DFT results

Formula	Symmetry	Theory	Mean Te-site bond distance (CN = 4) [angstrom]
Rh₄As₄Te₃S	Cm	r²SCAN	2.611
ZnHgCdMg₂Te₅	Cm	GGA-PBEsol	2.767